Cs3H2F (Immm, No. 71); HSE06; calculated band gap: 3.7 eV
Al5AsSb4 (I-4), at 1.5 GPa; M06-HF; calculated band gap: 5.5 eV
Cd4Au (I4/mmm, No. 139); HSE06; calculated band gap: 0.0 eV
wurtzite silicon carbide, under uniaxial strain of +2.4% in the [1-100] direction, other dimensions fixed; evGW0@r²SCAN; calculated band gap: 3.3 eV [lab value: unstrained SiC (2H, P63mc): band gap 3.2 eV]